First-principles data

formula & symmetry & case & theory & remark & result \\
\hline
a free-standing (10-10) film of 6 cation layers cut from wurtzite (P63mc) AlN & - & at +2% biaxial strain, bare & r2SCAN+rVV10 & not checked against measurements & polar displacement at the film center normalized to the bulk value (along the bulk polar direction) 102 %; magnitude of the lateral cation–anion polar displacement at the film's mid-thickness 0.624 Å; mid-film cation–anion polar displacement (out-of-plane magnitude) 0.000 Å \\
dehydrated amorphous SiO$_2$ with strained, exposed Si sites and 1.4 free OH/nm² & - & P atom (bonded to 3 O and C) of intact adsorbed BuPO3H2, at a coverage of 0.69/nm² & r2SCAN+rVV10 & one small patch, and a learned potential made the glass; the surface is metastable, as it has a lower form; at best metastable, as a reacted form is lower & smallest bonded P–O distance 1.54 Å; max. P-O bond distance 1.56 Å; d(P–C) 1.76 Å; height z (z = 0 at the top heavy atom of the adsorbate-free surface) 0.4 Å \\
one H substituting for O in amorphous InGaZnO$_4$ & - & q = -1, H–Zn = 1.64 Å, H–In = 2.08 Å, nearest O at 2.41 Å from H & r2SCAN & a learned potential made the glass; this method's wavenumbers just missed their lab check & highest harmonic wavenumber of H 1579 cm^-1; Bader charge of H -0.46 e \\
amorphous multicomponent oxide with In, Ga and Zn cations in a mole ratio of 1:1:2 & - & O atom (bonded to 2 Ga and 1 Zn; 3.62 Å from the defect) at interstitial H (charge -1; as a hydroxyl; nearest metals Ga at 2.5 Å, Zn at 2.8 Å, In at 2.9 Å, Ga at 3.0 Å and Zn at 3.3 Å) & r2SCAN & such values missed their lab check; a learned potential made the glass; metals trap two of the electrons, and in HSE06 such forms are almost never as stable as charge +1; includes a lasting rearrangement of the glass & C_Q (e²qQ/h) of ¹⁷O 3.90 MHz; η$_Q$ 0.32 \\
Al(CH$_3$)$_3$Cl* fragmentation step giving Al(CH$_3$)$_2$Cl* + CH$_3$* on an Cu(111) slab & - & - & rev-vdW-DF2 & - & aluminum-carbon distance in the activated complex (bond being broken) 3.31 Å; imaginary frequency of the transition state (magnitude, rigid slab) 34 cm^-1; net charge on the adsorbate at the saddle point (Bader partitioning) -0.37 e; ZPVE correction to the forward barrier height 0.02 eV \\
amorphous oxide of In and Zn in the atomic ratio 1:5 & - & O atom (bonded to 1 In and 3 Zn; 2.61 Å from the defect) at an O vacancy holding two H (charge +2; as one H on metal and a hydroxyl; the missing O was bonded to 1 In and 3 Zn; nearest metals Zn at 1.9 Å, Zn at 2.2 Å, In at 2.3 Å, Zn at 2.8 Å and Zn at 3.1 Å) & LAK on r2SCAN geometries & such values missed their lab check; a learned potential made the glass; the sign means little, as η is near 1 & C_Q (e²qQ/h) of ¹⁷O -1.32 MHz \\
the reaction N2H4* → 2 NH2* on Ru(0001) precovered with 1.3 (Cp) per nm² & - & 1.59 nm² cell & harmonic transition-state theory on optB88-vdW//rev-vdW-DF2 & the same calculation in rev-vdW-DF2 missed its lab check on clean surfaces' barriers & log10 of the forward rate coefficient in s⁻¹ at 200 °C 10.7; log10 of the forward rate coefficient in s⁻¹ at 300 °C 11.1; log10 of the forward rate coefficient in s⁻¹ at 400 °C 11.4; common logarithm of the rate constant of the back reaction in s⁻¹ per site, at 300 °C and unit coverages -5.9 \\
interstitial N at the asymmetric 52.2° grain boundary (3 -4 0)/(2 -11 10) (Σ75) in bcc Mo & - & site ranked 3 of 147 from the most stable by a learned potential, 0.67 solute atoms per nm² & r2SCAN + Landauer transport & this method missed its lab check on pure metals' clean boundaries & solute-induced increase in specific grain boundary resistance 0.014 fΩ m²; areal resistance 0.958 fΩ m²; ⟨R⟩ for electrons impinging from the (3 $\bar{4}$ 0) grain 53.4 %; ⟨R⟩ for electrons impinging from the (2 $\bar{1}$1 10) grain 52.7 %; Landauer–Büttiker conductance per unit area 0.5533 ×10¹⁵ S/m² \\
reaction Ta(NH)* → Ta* + NH* on N-terminated ε-TaN(10-11) & - & - & RPBE//rev-vdW-DF2 & this method puts whole depositions too far uphill & reaction energy for separately adsorbed reactants and products 0.56 eV \\
H at the Mo(110)/α-Al$_2$O$_3$(0001) coincidence interface with Al-terminated α-Al$_2$O$_3$ & - & A = 0.77 nm² per solute, coincidence lattice of 11:4 surface meshes, azimuthal rotation 7.1°, Al$_2$O$_3$ strained by 2.4% and -3.9% & RPBE & not checked against measurements; an idealized interface, with no sites tried inside the Al2O3; the cell's two interfaces act on each other across the thin layer & minimum segregation energy over all sites, relative to an interstitial site in bulk Mo (negative if bound) -1.14 eV \\
gaseous N(OH)⁻ & - & doublet, anion of: hydroxonitrogen & ωB97X-D3(BJ) & more diffuse functions might bind the anion more; the ion is at best metastable & energy of zero-point vibrations 0.357 eV \\
intermetallic RuAl & Pm$\bar{3}$m, no. 221 & argon hopping between interstitial positions, Ar surrounded by 2 Al and 4 Ru at the rate-determining saddle point for three-dimensional diffusion & r2SCAN & - & nearest Ar–Al separation 2.18 Å; nearest Ar–Ru separation 2.23 Å; d(Ar–nearest ideal Al site) 1.52 Å; argon hopping distance 0.94 Å \\
amorphous multicomponent oxide with In, Ga and Zn cations in a mole ratio of 3:1:2 & - & O atom (bonded to 2 In, 1 Ga and 1 Zn at 1.92 to 2.37 Å), sample 5, generated by quenching, no defect introduced & HSE06 on r2SCAN geometries & such values missed their lab check; a learned potential made the glass & C_Q (e²qQ/h) of ¹⁷O 2.38 MHz \\
clean (110) surface of tungsten & - & reaction Mo(PhEt)2 → C16H19Mo* + H* (by C-H scission; Mo(PhEt)2 = bis(ethylbenzene)molybdenum) at a full inhibitor layer of acetylacetone (enol) (bound by Hacac → C5H7O2* + ½ H2; 2.7 per nm²), lateral cell area 1.48 nm², under 10 Pa of gas & transition-state theory on r2SCAN+rVV10 & not checked against measurements; an unconfirmed saddle; assumes that the H is carried off; with estimated vibrations & log10 of the net turnover frequency in s⁻¹ at 150 °C, neglecting competing reactions -11.7; log10 of the net turnover frequency in s⁻¹ at 250 °C, neglecting competing reactions -10.1; log10 of the net turnover frequency in s⁻¹ at 350 °C, neglecting competing reactions -8.9 \\
rock-salt TiN & - & $\mathrm{V_{Ti}}$-$\mathrm{Nb_{Ti}}$ complex, lowest-energy state along the hop path & RPBE & not checked against measurements & V$_{rel}$ -0.7 Å³ \\
planar-constrained hexagonal h-AlN with 25% of the cations replaced by Mg and 12.5% by Ta & - & Al$_{30}$Mg$_{12}$Ta$_6$N$_{48}$ SQS supercell, one configuration, coherent with wurtzite (0001) at 0% biaxial strain & r2SCAN+rVV10 & - & effective coordination number of N 3.8; d$_{mean}$(N), bond length 1.891 Å \\
nickel silicide Ni$_2$Si & Pnma, no. 62 & $\mathrm{O_{i}}$ center & r2SCAN & not checked against measurements & formation energy above that of the most favorable O site, at the Ni-rich extreme where the formation energy of a native defect falls to zero 0.00 eV; formation energy above that of the most favorable O site, at the Si-rich extreme where the formation energy of a native defect falls to zero 1.04 eV; E$_f$ − E$_f$,min for O sites at mid-range chemical potentials 0.48 eV \\
reaction Ti(CH3CH(CH3)O)(CH3C(CH3)O)* → Ti(CH3CH(CH3)O)* + CH3C(CH3)O* on Si-terminated C54-TiSi2(111) & - & - & harmonic transition-state theory on optB88-vdW//rev-vdW-DF2 & the same calculation in rev-vdW-DF2 missed its lab check on barriers; the barrier may be too low, as DFT didn't follow the whole path & log10 of the forward rate coefficient in s⁻¹ at 200 °C 4.6; log10 of the forward rate coefficient in s⁻¹ at 300 °C 6.2; log10 of the forward rate coefficient in s⁻¹ at 400 °C 7.3; common logarithm of the rate constant of the back reaction in s⁻¹ per site, at 300 °C and unit coverages 8.3 \\
amorphous Al$_2$O$_3$ with 7.2×10¹⁴ OH/cm² & - & reaction Hf(MeCp)2Me2 → Hf(MeCp)2Me* + Me* (Hf(MeCp)2Me2 = dimethylbis(methylcyclopentadienyl)hafnium), 2.22 nm² surface unit cell & HSE06-D3(BJ)//r2SCAN+rVV10 & not checked against measurements; one patch of a glass that a learned potential made; the slab has a lower form & ΔE$_r$ for forming the adsorbed products from the non-interacting reactants, with the surface annealed -0.55 eV \\
baddeleyite-type HfO$_2$ & - & $\mathrm{N_{i}}$-$\mathrm{N_{i}}$ complex, charge +1, spin 1/2, about C1 symmetry, nucleus: Hf with 7 O at 2.05 to 2.36 Å and 1 N at 2.31 Å, 3.35 Å from the atom with the most spin & PBEsol on HSE06 geometries & this charge is never the stable one; the isotropic part lacks core polarization & ¹⁷⁷Hf isotropic hyperfine parameter a$_{iso}$ 13.7 MHz; axial part (A∥ − A$_{iso}$)/2 of the ¹⁷⁷Hf hyperfine tensor 1.08 MHz \\
Ir-for-W substitution in amorphous W$_4$N & - & site-averaged & r2SCAN & not checked against measurements; a learned potential made the glass; sites were chosen for an easy hop of the host's atom & dopant–vacancy pair binding energy, adjacent W vacancy, positive if attractive 0.11 eV; relative activation energy for vacancy hopping vs W (barrier difference less binding) 0.04 eV \\
4H-SiC & P63mc & Fe on C's site, 4H polytype, quasi-cubic (k) C site, charge +2, 2 unpaired electrons, Fe relaxed off the site & PBEsol & from a small supercell, whose images affect the defect strongly; rough, as it relaxed to another structure than r2SCAN's; that move may be an artifact of one k-point; sensitive to a small gap between the defect's levels & Fe–C stretching force constant for the 2 nearest C atoms among the neighbors of Fe and of its initial site 5.5 eV/Å²; Fe–C stretching force constant for the 3rd nearest C among the neighbors of Fe and of its initial site 6.5 eV/Å²; Fe–Si stretching force constant for the 2 nearest Si atoms among the neighbors of Fe and of its initial site 12.2 eV/Å²; Fe–Si stretching force constant for the 3rd nearest Si among the neighbors of Fe and of its initial site 10.0 eV/Å²; Fe–Si bond-stretching force constant (4th closest Si atom among the neighbours of Fe and of its original site) 4.2 eV/Å²; Fe–Si bond-stretching force constant (5th closest Si atom among the neighbours of Fe and of its original site) -1.6 eV/Å² \\
beta-Ga$_2$O$_3$ & C2/m, no. 12 & $\mathrm{Co_{Ga}}$ center, Ga(oct) site, charge state 0, [defect] = 1 × 10²⁰ cm⁻³, 300 K, Boltzmann transport in the RTA & PBEsol (partly with r2SCAN force constants) + T-matrix and Boltzmann transport & the same calculation in r2SCAN missed its lab check & frequency at which the cumulative κ$_L$ reaches 50% of its total 2.2 THz; Λ$_{ph}$ at 50% cumulative κ$_{ph}$ 77 nm \\
anatase TiO2 & I41/amd & Cu on Ti's site, charge +2, spin 5/2, about Cs symmetry, nucleus: Cu with 6 O at 1.93 to 2.01 Å, part of the defect and with the most spin & HSE06 & a lower, rearranged state exists & atomic spin population (Voronoi partitioning) 1.082 electrons; atomic s spin population ρ$_s$ (PAW sphere) -0.012 electrons; local p-channel spin population (PAW-sphere projection) -0.019 electrons; integrated d spin density inside the atomic PAW sphere 1.120 electrons \\
conversion of RhCl(PF3)2* + SiCl3* to Rh(PF3)2* + SiCl4* on the Si-terminated (011) slab of RhSi in the MnP structure (unit cell with b < a < c) & - & - & r2SCAN+rVV10//rev-vdW-DF2 & this method puts whole depositions too far uphill & reaction energy for separately adsorbed reactants and products 0.83 eV \\
amorphous multicomponent oxide with In, Ga and Zn cations in a mole ratio of 1:3:2 & - & H atom (neighbours Zn at 1.66 Å (which has 3 O), Ga at 1.69 Å (3 O); nearest O at 2.58 and 2.79 Å) at an O vacancy holding one H (charge 0; as H on metal; the missing O was bonded to 2 Ga and 1 Zn; nearest metals Ga at 1.7 Å, Ga at 1.8 Å, Zn at 2.0 Å, Ga at 3.5 Å and Zn at 3.6 Å) & LAK on r2SCAN geometries & not checked against measurements; a learned potential made the glass; this form is never the stable one in HSE06 & ¹H Fermi contact hyperfine coupling 204 MHz; ¹H A-tensor principal value (smallest by absolute value) 201 MHz; second-strongest principal hyperfine coupling to the hydrogen-1 nucleus 203 MHz; ¹H HFCC (largest-magnitude principal component) 208 MHz \\
rutile GeO2 & P42/mnm & interstitial Li & DD-RSH-CAM + a hydrogenic model with r2SCAN's band mass & a lower state may be missing; the host's gap may be too wide; this method missed its lab check & donor level (+1/0) above E$_v$ 5.21 eV; donor ionization energy (+1/0) 0.02 eV \\
an Al dangling bond (backed by three N) near the interface of Si3N4 on the polar faces of Al0.25Ga0.75N & - & 0.7 Å into the Al0.25Ga0.75N from interface 1, the metal face, (0001), of Al0.25Ga0.75N against Si3N4, total charge 0, reaction: Al-H + H′2 → Al-H′ + HH′ & r2SCAN+rVV10 & one path at one site in one model; not checked against measurements & reaction energy 0.00 eV \\
intermetallic Al$_3$Sc & Pm$\bar{3}$m, no. 221 & substitutional Al on the Sc sublattice paired with a single Sc vacancy & RPBE & the same calculation in r2SCAN missed its lab check on diffusion in compounds & diffusion barrier 3.03 eV; activation energy for diffusion (formation + migration), stoichiometric crystal at 300 °C 5.65 eV; migration barrier relative to the lowest metastable state along the path 1.86 eV \\
gas-phase dissociative electron attachment e⁻ + BiMe3 → BiMe2 + CH3⁻ & - & - & r2SCAN-D4//ωB97X-D3(BJ) & not checked against measurements & thermochemical reaction threshold ΔE(0 K) 2.11 eV \\
amorphous MoO$_3$ with 4.1 × 10¹⁴ OH/cm² (model of Mo native oxide) & - & reaction [C2H3O2]* + HfCl4 → Cl* + [C2H3O2]HfCl3* at a full inhibitor layer of acetic acid (bound by AcOH + OH* → C2H3O2* + H2O; 4.1 per nm²), less one molecule per cell,, 1.46 nm² surface unit cell & rev-vdW-DF2//r2SCAN+rVV10 & not checked against measurements; a structure isn't fully relaxed; one patch of a glass that a learned potential made; other bonds change too; the reference layer relaxed to a lower form & energy of the adsorbed products relative to the separated reactants -1.11 eV \\
rutile TiO$_2$ & - & (100) film strained 25% of the way to the lattice of RhO2, space group Pnnm, the ideal rutile cell's axes, single domain at 0 K and fixed strain & LDA & the same calculation in r2SCAN+rVV10 missed its lab check; functionals disagree on whether it's polar; undoped rutile TiO2 comes out much too soft & out-of-plane differential permittivity averaged over fields from −1 to +1 MV/cm 205; P$_{ind}$ normal to the film (E = 1 MV/cm) 18.03 μC/cm²; ESD (1 MV/cm, field normal to film) 8.12 J/cm³ \\